Simulation summary

With r²SCAN, we obtain for ZnMnO2 in P3m1 a mass density of 5.11 g/cm³, a formation energy ΔEcp relative to the most competing phases of 21 meV/atom and a cohesive energy per atom of 4.35 eV/atom.